Computed values

Q: What does DD-PBE0 on HSE06 geometries give for a defect pair of a B-on-Ga substitution and a Ga vacancy (B<sub>Ga</sub>–V<sub>Ga</sub>) in GaAs (charge 0, spin 3/2, about Cs symmetry, nucleus: As with 3 Ga at 2.46 Å, 3.89 Å from the atom with the most spin, mean of 2 alike) (remark: the ground state is unsure)?
A: The ⁷⁵As nuclear quadrupole coupling constant is 33.1 MHz and the site spin magnetisation (Voronoi-cell integration) is 0.309 electrons.